{"compound": "monoclinic TeSe2", "space_group": "C2/m", "system": "+2% axial strain along [001] at fixed cross-section", "method": "optB88-vdW", "remark": "without LO-TO splitting", "top zone-centre optical mode [cm^-1]": 176}
{"compound": "tetragonal Pt5Cd", "space_group": "P4/mmm", "method": "HSE06", "remark": "without LO-TO splitting", "top zone-centre optical mode [cm^-1]": 188}
{"compound": "monoclinic SrTa2O6", "space_group": "C2/m", "method": "r²SCAN+D3(BJ)", "remark": "without LO-TO splitting", "top zone-centre optical mode [cm^-1]": 862}
{"compound": "orthorhombic BaMg2O3", "space_group": "Immm", "system": "biaxial ε∥ = +1.6%, (100) plane", "method": "r2SCAN", "remark": "without LO-TO splitting", "top zone-centre optical mode [cm^-1]": 506}